{"compound": "MgPt2Ag intermetallic", "space_group": "P4/mmm, #123", "method": "r2SCAN", "field gradient Vzz (Pt) [×10²¹ V/m²]": 10.3, "field gradient's asymmetry (Pt)": 0.89}
{"compound": "BaFeB (barium iron boride)", "space_group": "P4/nmm, #129", "method": "r2SCAN+rVV10", "field gradient Vzz (Ba) [×10²¹ V/m²]": -22.0, "field gradient's asymmetry (Ba)": 0.00, "quadrupole coupling size (Ba) [MHz]": 125, "highest NQR line (Ba) [MHz]": 62.7, "field gradient Vzz (Fe) [×10²¹ V/m²]": 6.00, "field gradient's asymmetry (Fe)": 0.00}
{"compound": "CaYAuSe3", "space_group": "Cmcm", "method": "r2SCAN", "field gradient Vzz (Au) [×10²¹ V/m²]": 12.1, "field gradient's asymmetry (Au)": 0.69, "quadrupole coupling size (Au) [MHz]": 161, "highest NQR line (Au) [MHz]": 86.4}
{"compound": "ScAuGe (scandium gold germanide)", "space_group": "P63mc, #186", "method": "r2SCAN", "field gradient Vzz (Au) [×10²¹ V/m²]": 4.91, "field gradient's asymmetry (Au)": 0.00}